Computed values

| crystal | symmetry | system | theory | remark | result |
|---|---|---|---|---|---|
| amorphous In-Zn-O with In:Zn = 1:2 | - | O atom (bonded to 3 In and 1 Zn at 2.10 to 2.45 Å), defect-free quenched configuration #6 | HSE06 on r2SCAN geometries | such values missed their lab check; a learned potential made the glass | C_Q(¹⁷O) 4.06 MHz |
| amorphous In-Ga-O with In:Ga = 1:5 | - | O atom (of a hydroxyl; neighbours Ga at 1.98 Å (which has 5 O), In at 2.11 Å (4 O); H at 0.984 Å; 0.98 Å from the defect) at interstitial H (charge -1; as a hydroxyl; nearest metals Ga at 2.4 Å, In at 2.6 Å, Ga at 2.6 Å, Ga at 2.9 Å and In at 3.2 Å) | HSE06 ΔSCF on r2SCAN geometries | a learned potential made the glass; metals trap two of the electrons, and in HSE06 such forms are almost never as stable as charge +1; includes a lasting rearrangement of the glass; without the cell's charged background, about 0.2 eV higher per unit of positive charge | ΔBE(O 1s) relative to the O mean in the defect-free film 0.14 eV |
| the gas-phase reaction CoCp2 + C6H5OH → Co(OC6H5)Cp + CpH | - | second reactant: a molecular model of a phenolic hydroxyl; surface modeled: an oxidised carbon mask, or a resist | ωB97X-D3(BJ) | a ground state's spin is unsure | ΔS_rxn at 298 K and 1 bar 28.9 J/(mol K); ZPE contribution to the enthalpy of reaction -2.8 kJ/mol |
| polar Pca2_1 HfO2(001) slab between the (110) faces of two tungsten electrodes shorted together | - | 8 cation planes thick, bcc W strained to fit the film, abrupt single-domain model, polarization counted from cubic fluorite, with 1/2 N added for each outermost cation at its top interface, polarized toward the top interface | PBEsol on r2SCAN+rVV10 geometries | not checked against measurements | out-of-plane electric field E_film (negative if opposed to the polarization P) 1.1 MV/cm |
| 3-atom nickel cluster adsorbed on the α-cristobalite SiO2(101) surface bearing 2.4 trimethylsiloxy and 2.4 OH groups per nm² | - | most stable configuration found, no reaction with the surface | r2SCAN+rVV10 | this method missed its lab check; an atom lies within the surface; rests on an intact structure that is metastable against reacting with the surface | formation energy per atom relative to the bulk metal 2.50 eV; binding energy per atom relative to free atoms (positive = bound) 2.35 eV |
| C2/m β-Ga2O3 with 4.17% Re-for-Ga substitution (1.6×10²¹ dopants per cm³) | - | neutral dopant in a periodic supercell, site coordinated by 6 O, undoped r2SCAN lattice parameters, C_s site symmetry, without SOC | TASK on r2SCAN geometries | not checked against measurements; dopant states pin the Fermi level, so the carrier count is an estimate | calculated band center of the majority-spin Re d states within the gap relative to E_VBM 3.00 eV; calculated onset of the majority-spin Re d-derived gap states above the VBM 2.78 eV; calculated maximum energy of the majority-spin Re d-derived gap states above the VBM 3.22 eV; filling of the majority-spin rhenium d level in the gap 100 %; localization on Re of the majority-spin Re d level in the gap 79 % |
| periclase (MgO) | - | Li–N defect pair (LiMg–NO), ground-state configuration in each charge state | DD-r2SCAN | not checked against measurements | relaxation volume in charge state -1 with the Fermi level at the valence band maximum 3.4 Å3; relaxation volume in charge state -1 with the Fermi level at the conduction band minimum -7.0 Å3 |
| amorphous In-Zn oxide (In:Zn = 5:1) | - | In atom (bonded to 6 O at 2.16 to 2.39 Å), defect-free, quenched sample 4 | HSE06 on r2SCAN geometries | such values missed their lab check, which had only other elements; a learned potential made the glass | ¹¹⁵In quadrupolar coupling constant C_Q 156 MHz |
| β-Si3N4(10-10) slab, initially clean, following replacement of nitrogen by bromine (3.0 N nm⁻², 3 Br for each) | - | A = 1.32 nm² per surface cell | RPBE//r2SCAN+rVV10 | a rebuilt layer, which a real surface needn't reach; this coverage is unstable against its neighbours, or a lower structure was missed | vacuum level shift relative to the unmodified surface, referenced to the electrostatic potential deep in the slab -0.19 eV |
| C-type Y2O3 | - | N–vacancy defect pair (NO–VY), charge 0, spin 1, on the Y site with 6 O at a mean 2.28 Å, about C1 symmetry, nucleus: O with 4 Y at 2.29 to 2.31 Å, 3.06 Å from the atom with the most spin | DFT-HSE06 | - | isotropic ¹⁷O hyperfine constant A_iso -1.95 MHz; ¹⁷O anisotropic hfi parameter (A∥ − a)/2 -1.32 MHz; oxygen-17 quadrupole coupling constant (QCC) 0.90 MHz; η_EFG 0.84; local spin population from Voronoi analysis 0.014 electrons; s-projected spin magnetization within the atom's PAW sphere 0.001 electrons |
| amorphous Ga2O3 | - | O atom (bonded to 3 Ga at 1.84 to 2.13 Å) (the lower in coupling of 2 such), defect-free, quenched sample 7 | DFT-r2SCAN | such values missed their lab check; a learned potential made the glass; the sign means little, as η is near 1 | C_Q(¹⁷O) -5.12 MHz; quadrupolar asymmetry 0.98 |
| GeH4/Cu(100), clean surface | - | coverage 0.99 per nm², reacted: split into GeH3 (on Cu) and H (on Cu), 1 Ge-H bond opened | vdW-DF2 | - | shortest bond from adsorbate H to surface Cu 1.66 angstrom |
| aqueous reaction [Sc(H2O)7]3+ + C6H5O73- ⇄ [Sc(C6H5O7)(H2O)4] + 3 H2O | - | ligand, in any protonation state: citrate | PBE0-D3(BJ)/SMD//B3LYP-D4 with no outer waters | the same calculation in ωB97M-V/SMD missed its lab check; the method's mean absolute error on like measurements is 10.0 log units | log K for binding at 25 °C 33.3 |
| monoclinic HfO2(010) between Mo(110) electrodes with 5.6 more O per nm² | - | Mo atom (bonded to 1 H at 1.85 Å and 10 Mo at 2.60 to 3.18 Å; bonded to the added H; in the electrode's outer plane) at H on O's site (1.8 Å into the monoclinic HfO2(010) from the electrode's outer plane) in a stack | LAK ΔSCF on r2SCAN geometries | atoms' shifts narrowly missed their lab check; one small model of the interface | Mo 3d5/2 core-electron binding energy (CEBE) from the Fermi level, with one-line calibration to experiment 227.82 eV; Mo 3d core-electron binding energy (CEBE) minus its mean inside the electrode without the defect -0.37 eV |
| transition state for gas-phase oxidative addition of NH3 to IrH(PF3)3 to give IrH2(NH2)(PF3)3 | - | triplet channel | ωB97X-D3(BJ) | - | unsigned imaginary frequency ν_i 1372 cm⁻¹; q_Hirshfeld (first reactant fragment) -0.08 e; α minus β electron population on the first reactant's atoms 1.43 |
| SiC | P63mc, #186 | O interstitial at the Si-core 90° basal Shockley partial dislocation, 4H polytype, Burgers vector 1/3⟨1-100⟩, line along ⟨11-20⟩, glide plane (0001), core structure: glide set, with the single-period reconstruction, one defect per 12.3 Å of line | HSE06 on r2SCAN geometries | not checked against measurements | most stable charge state at the dislocation core with the Fermi level at mid-gap 0.00 e; lowest-formation-energy charge state in the bulk crystal, E_F at midgap 0.00 e; core-site defect level (+2/0) above bulk E_v 0.90 eV; Fermi level above the bulk VBM at which the defect in the bulk changes between charge states 0 and -2 2.50 eV |
| (11-20) 4H-SiC with a nitrided SiO2 dielectric | - | Si atom (bonded to 1 H at 1.75 Å and 4 C at 1.90 to 1.96 Å; bonded to the added H; 5.2 Å into the 4H-SiC from the interface) at interstitial H (charge -1; 3.8 Å into the 4H-SiC from the interface) in a stack | r2SCAN ΔSCF on HSE06 geometries | atoms' shifts narrowly missed their lab check; one small model of the interface; the frozen core made Si's shifts 12% too large in test molecules | Si 2p binding energy minus its average over interior sites of the 4H-SiC without the defect -0.57 eV |
| amorphous Si2N2O with NH2, OH and NH surface densities of 1.7, 3.4 and 3.4 nm⁻², respectively | - | etch step (*N)(*O)2Si(NH2) + HF(g) → (*N)(*O)SiF(NH2) + *OH (HF breaking the Si-O back bond), at the Si atom initially bonded to two O (1.63, 1.64 Å) and two N (1.71, 1.72 Å), 1.63 Å bond cleaved, 1.18 nm² surface cell | r2SCAN+rVV10 | its edge-sharing tetrahedra may be unusually reactive; one patch of a glass that a learned potential made; one site of one small amorphous model; the surface is metastable, as it has a lower form | length of the newly formed Si–F bond in the product 1.59 angstrom; length of the newly formed O–H bond in the product 0.97 angstrom |
| Al3InP4 | P-43m, #215 | Ag replacing In (AgIn), alloy with an ordered atomic arrangement | DD-RSH-CAM | - | emission FWHM at 300 K for electron capture in charge state -1 0.26 eV |
| ZrN | Fm-3m, #225 | fully relaxed (001)[100] shear deformation | DFT-PBEsol | - | shear stress (true) at 21% applied shear strain 27.1 GPa; shear stress (true) at 24.5% applied shear strain 30.4 GPa; shear stress (true) at 28% applied shear strain 32.6 GPa; shear stress (true) at 31.5% applied shear strain 33.4 GPa; shear stress (true) at 35% applied shear strain 32.3 GPa |
| CdMg3Te4 | P-43m, #215 | Pt in an interstitial position (Pt_{i}), alloy with an ordered atomic arrangement | DD-RSH-CAM | a lower state may be missing; spin-orbit coupling matters here, and is left out; less sure for a partly filled d or f shell; this method missed its lab check | donor level (+1/0) above E_v 0.90 eV; donor ionization energy (+1/0) 2.46 eV |
| Ni/Si-terminated NiSi(111) with P at the transition state for inward diffusion | - | lattice parameters b < a < c, 1.3 P atoms per nm², between the most stable sites in the 0–2.15 Å and 2.15–4.3 Å depth ranges | rev-vdW-DF2 | the saddle leads to a state with a displaced host atom | wavenumber ν̃ of the lower of two localised P modes across the path in a static lattice 333 cm⁻¹; P local vibrational mode (LVM) frequency, higher of two normal to the migration path, host frozen 366 cm⁻¹ |
| InGaZnO4 (amorphous, surface OH: 6.9 nm⁻²) | - | band of the bend of OH bonded to Ga and In (one mode per cell) at the reacting site before the step O-Si(SiCl3)Cl2* + H2O → O-Si(SiCl3)Cl(OH)* + HCl (earlier: Si2Cl6 binds at O-H and loses Cl as HCl; SiCl3 = trichlorosilyl), A_cell = 1.2 nm² | DFT-PBEsol | not checked against measurements; one small patch, and a learned potential made the glass; rough, from few k-points | absolute IR intensity A per cell (E ∥ surface, both directions summed) 240 km/mol |
| gas-phase TS for protolytic formation of Ta(CH3)3(NH2)2 from Ta(CH3)3(NH2)Cl and NH3 with release of HCl | - | reaction path with 2S+1 = 1 | ωB97X-D3(BJ) | - | interatomic distance R(Ta-Cl) of the cleaving bond 3.92 angstrom; Mayer bond order (MBO) of the Ta–Cl bond being broken 0.10; interatomic distance R(H-N) of the cleaving bond 1.38 angstrom; Mayer bond order (MBO) of the H–N bond being broken 0.34; length of the developing tantalum–nitrogen bond 2.13 angstrom; forming-bond Ta-N Mayer BO 0.78 |
| gaseous GeH(OH) | - | name: hydrido(hydroxo)germanium | binary-encounter-Bethe (BEB) theory on G0W0 levels//ωB97X-D3(BJ) | not checked against measurements | electron ionization (EI) cross-section peak energy 68 eV |
| clean (10-10)-oriented ruthenium surface | - | recoil ejection of Ru from the surface, momentum imparted at polar angle 25° from the outward normal, azimuth random among open directions, to the outermost Ru (8 Ru–Ru bonds to the surface), cell area 0.92 nm², T = 0 K | r2SCAN+rVV10 on r2SCAN geometries | the same calculation in r2SCAN missed its lab check on differences between elements' cohesive energies; r2SCAN probably overstates the slab's magnetism | energy cost of removing a neutral ruthenium atom with all atomic positions fixed 8.08 eV |
| amorphous SrTiO3 | - | reaction Sr-O + H2 → Sr-H + H-O of one molecule with one Sr-O bond, at one 2.55 Å bond picked for a low transition state, with the attacked Sr bonded to 8 O, and the leaving O to 2 Ti and 2 Sr at angles of 99°, 118° and 155° to the bond | PBE0-D3(BJ) on r2SCAN+rVV10 geometries | a learned potential made the glass | calculated zone-center band gap of the bare supercell before adding the molecule 5.65 eV; calculated E_g(Γ) of the cell in the reactant complex 5.64 eV |
| bare monoclinic HfO2(001) | - | surface O atom (bonded to 2 Hf, and to Al of the adsorbate; 0.1 Å above the adsorbate-free surface's top heavy atom) beside reacted AlCl3 (split into AlCl2 (on Hf and O) and Cl (on Hf)), coverage 0.95 per nm² | r2SCAN ΔSCF on r2SCAN+rVV10 geometries | its lab check passed, but had no case like this; the surface is metastable, as it has a lower form; other products may be lower | BE(O 1s) relative to E_vac of the surface prior to adsorption (single-line experimental calibration) 536.21 eV; XPS chemical shift of O 1s from the substrate component 0.17 eV; O 1s core-level shift excluding final-state screening, relative to the same line of the substrate -0.22 eV; screening component of the substrate-referenced oxygen 1s binding-energy shift 0.39 eV |
| H/Si0.5Ge0.5(100)-(2×1) with two H per dimer, one on each atom | - | adsorbed product of the step Si-H* + MgCp2 → Si-Mg(C5H5)* + CpH, 0.82 nm⁻² coverage | r2SCAN on r2SCAN+rVV10 geometries | one random arrangement of the alloy; the product may have lower forms | E_vac(with adsorbate) − E_vac(without adsorbate) -0.29 eV |
| surface reaction SiHCl3_ad → SiCl3_ad + H_ad on Si-terminated MoSi2(112) (tetragonal phase) in the presence of 5.6 coadsorbed I per nm² | - | lateral cell area: 1.24 nm² | rev-vdW-DF2 | this method missed its lab check on clean surfaces' barriers; the barrier may be too high, as the path starts above the reactants' lowest state; the surface itself rearranges; the layer rearranges into a higher form than its reference, and a lower one may exist; the search may have missed a lower arrangement of the layer | E_a,app (from the gas-phase reactant) 1.81 eV; ΔE_TS relative to the clean surface (gas-phase reference for both) 1.71 eV |
| polar orthorhombic (Pca21) HfO2 with La on 6.25% of the cation sites and compensating vacancies on 1.56% of the O sites, with the dopants filling adjacent cation planes in turn, normal to the polar phase's b axis | - | stress-free, Hf30La2O63 cell | HSE06 on r2SCAN+rVV10 geometries | not checked against measurements | calculated energy band gap (counting any defect levels) 5.06 eV |
| a 2-atom Nb cluster on bare rutile TiO2(110) | - | lowest form found, unreacted with the surface | r2SCAN+rVV10 | this method missed its lab check; rests on an intact structure that is metastable against reacting with the surface; its magnetic state differs between methods; depends on the slab's thickness | energy released per atom when isolated adatoms aggregate into the cluster (positive if exothermic) 0.36 eV; energy to remove one atom from the cluster as an isolated adatom 0.73 eV; formation energy per atom relative to the bulk metal 1.67 eV; binding energy per atom relative to free atoms (positive = bound) 5.09 eV |